{"formula": "tetragonal Sr4Hf3O10", "sg": "I4/mmm, No. 139", "xc": "DFT-r2SCAN", "shear modulus [GPa]": 91.2, "E [GPa]": 228, "lateral contraction ratio ν": 0.25, "mass per unit volume [g/cm3]": 7.05, "K [GPa]": 153, "universal anisotropy index A^U": 0.29}
{"formula": "triclinic BiVO(PO4)", "sg": "P-1, No. 2", "xc": "r2SCAN+U", "enthalpy of formation [eV per atom]": -2.19}
{"formula": "monoclinic LaCuS2", "sg": "P21/c, No. 14", "xc": "DFT-r2SCAN", "average La Bader charge [e]": 1.89, "average Cu Bader charge [e]": 0.45, "average S Bader charge [e]": -1.17}
{"formula": "monoclinic Ca2RuGe2", "sg": "C2/m, No. 12", "xc": "DFT-r2SCAN", "average Ca Bader charge [e]": 1.35, "average Ru Bader charge [e]": -0.85, "average Ge Bader charge [e]": -0.93}
{"formula": "tetragonal Rb2PoBr2Cl4", "sg": "I4/m, No. 87", "xc": "r2SCAN+rVV10", "ab-plane hole mass [m_0]": 3.2, "hole mass parallel to the c-axis [m_0]": 0.92}
{"formula": "Ca6Ni5O15", "sg": "P21", "xc": "r2SCAN+U shifted to the HSE06 gap", "refractive index nb at 589 nm": 2.40, "589 nm refractive index along an indicatrix axis inclined at 43° to a": 2.41, "RI at 589 nm (38° from the c axis)": 2.69}
{"formula": "chalcopyrite CdSnSb2", "xc": "r2SCAN+rVV10", "occupied Sb 5s band center relative to the Fermi level [eV]": -9.44, "Sb 5p orbital occupancy per atom": 3.8, "occupied Sb 5p band center relative to the Fermi level [eV]": -2.56}
{"formula": "monoclinic BSeF", "sg": "C2/m, No. 12", "xc": "r2SCAN+rVV10", "b-axis hole effective mass [m_0]": 0.16, "mh* (5° from c) [m_0]": 5.8, "m* of holes at 5° from the normal to (100) [m_0]": 7.7}
{"formula": "orthorhombic Ca2CoRh4B4", "sg": "Fmmm, No. 69", "xc": "DFT-r2SCAN", "calcium electric field gradient (Vzz) [×10²¹ V/m²]": -3.52, "Ca quadrupolar asymmetry parameter ηQ": 0.90, "Ca quadrupolar coupling constant CQ (absolute value) [MHz]": 3.47, "highest zero-field quadrupole resonance frequency of the Ca nuclei [MHz]": 0.679, "cobalt electric field gradient (Vzz) [×10²¹ V/m²]": -2.93, "Co quadrupolar asymmetry parameter ηQ": 0.07}
{"formula": "monoclinic BaY(PO4)2", "sg": "C2/m, No. 12", "xc": "DFT-r2SCAN", "Ba 5p orbital occupancy per atom": 6.0, "occupied Ba 5p band centre relative to the VBM [eV]": -10.33, "Y 4d orbital occupancy per atom": 1.1, "occupied Y 4d band centre relative to the VBM [eV]": -3.66, "P 3p orbital occupancy per atom": 1.0, "occupied P 3p band centre relative to the VBM [eV]": -4.78}
{"formula": "orthorhombic LaGd3O4Br4", "sg": "Amm2, No. 38", "xc": "r2SCAN+rVV10", "m*e (∥ layers) [m_0]": 5.8, "electron density-of-states effective mass [m_0]": 4.5, "effective density of states in the conduction band at 300 K [per cm³]": 2.4e+20, "energy of the next same-spin conduction band above the lowest conduction band [eV]": 0.02, "mh [m_0]": 2.4, "effective mass of holes within the layers [m_0]": 2.6}
{"formula": "orthorhombic Ti2Nb2VB6", "sg": "Cmmm, No. 65", "xc": "DFT-r2SCAN", "real part ε1 of the complex permittivity for 633 nm light": 0.97, "Im(ε) at 633 nm": 24}